Simulation summary

a pair of neutral Ar and V atoms in vacuum (lowest-lying state found, measured from the free-atom dissociation limit) was studied in scalar-relativistic Hartree-Fock (remark: not checked against measurements), where its interaction energy (1.1 Å apart) equals 59.03 eV, its interaction energy (1.2 Å apart) equals 41.93 eV, its interaction energy (1.3 Å apart) equals 29.96 eV, its interaction energy (1.4 Å apart) equals 21.45 eV, its interaction energy (1.5 Å apart) equals 15.19 eV and its interaction energy (1.6 Å apart) equals 10.67 eV.

Within HSE06-D3//r²SCAN+rVV10, atomic O adsorbed on bare α-quartz SiO2(0001), closed by siloxane bridges (surface coverage 0.70 /nm²) (remark: not checked against measurements) is found to have an adsorption energy (negative if bound) of -0.06 eV and an adsorption energy (against half a free O2 molecule) of 2.65 eV.